DFT results

[binary-encounter-Bethe (BEB) theory on Hartree-Fock orbitals with an ωB97M-V threshold] gaseous [LiF]2, name: lithium fluoride dimer (remark: not checked against measurements; its ionization threshold is unsure): total electron-impact ionization cross section Q_ion(200 eV) = 4.40 Å², total electron-impact ionization cross section Q_ion(500 eV) = 2.86 Å², total electron-impact ionization cross section Q_ion(1000 eV) = 1.81 Å²